Calculated properties

Formula; Symmetry; Method; Remark; Result; measured
film of cubic Pd(100) on cubic Si(100); -; r2SCAN+rVV10 with HSE06 band edges; this method failed a lab check: a barrier's change between two metals on one substrate; "Ec − EF at the interface 0.686 eV; EF − Ev at the interface 0.430 eV"; Pd on Si: Schottky barrier for electrons 0.71 eV (300 K), Schottky barrier for holes 0.488 eV (p-type, I-V)
R3m NiS(11-20) on Fm-3m Na2Te(110); -; r2SCAN+rVV10 with HSE06 band edges; this method failed a lab check: a barrier's change between two metals on one substrate; "Ec − EF at the interface 1.76 eV; EF − Ev at the interface 0.964 eV"; -
P6422 TaSi2(0001) on P63mc AlN(11-20), fit 2; -; r2SCAN+rVV10; -; "shortest nearest-neighbour distance across the interface 1.83 Å; interfacial dipole 0.625 eV"; -
hexagonal Ho(0001)/hexagonal GaN(0001)A, fit 2; -; r2SCAN+rVV10; this method failed a lab check: work of separation; work of separation W_sep 3.91 J/m^2; -
Ni2Re7Ti9; P-31m, #162; r2SCAN; -; bulk modulus 223 GPa; -
cubic ZnTe(110)/cubic ScPdSb(110); -; r2SCAN+rVV10; -; "work of separation W_sep 1.53 J/m^2; shortest nearest-neighbour distance across the interface 2.60 Å; interfacial dipole -0.0225 eV"; -
P41212 Ti5Si4(100) on P42/mnm MgF2(110); -; r2SCAN+rVV10; -; "shortest nearest-neighbour distance across the interface 2.06 Å; interfacial dipole 0.356 eV"; -
a-SiO2–Ba3Sn interface; -; r2SCAN; a learned potential made the glass; "metal gate effective work function 2.67 eV; work function of the separated electrode 2.28 eV"; -
F-43m CuCl(110) on F-43m GaP(110); -; r2SCAN+rVV10; -; "work of separation W_sep 1.17 J/m^2; shortest nearest-neighbour distance across the interface 2.17 Å; interfacial dipole -0.178 eV"; -
tetragonal MnF2(100) with a cubic InSb(110) overlayer; -; r2SCAN+rVV10 with HSE06 band edges; -; "valence-band edge of InSb above that of MnF2 2.67 eV; conduction-band edge of InSb above that of MnF2 -2.06 eV"; -
HfSeS on HfSe2; -; r2SCAN+rVV10; -; "interlayer binding energy per unit area 13.6 meV Å⁻²; interlayer spacing 3.39 Å; interfacial dipole -0.00537 eV"; -
cubic PbTe(111)/hexagonal MoSe2(0001); -; r2SCAN+rVV10; -; "work of separation W_sep 0.297 J/m^2; shortest nearest-neighbour distance across the interface 3.30 Å; interfacial dipole -0.427 eV"; -